First-principles data

crystal  symmetry  case  theory  volume per atom [Å³/atom]
FeB-type TiSi  Pnma  +1% uniaxial strain along [001]  MACE-MPA-0 (machine-learned potential)  15